First-principles data

Crystal & Space group & Method & Bulk modulus K [GPa] \\
\hline
Cs$_{2}$MgI$_{2}$Cl$_{2}$ & I4/mmm, no. 139 & r2SCAN meta-GGA & 16 \\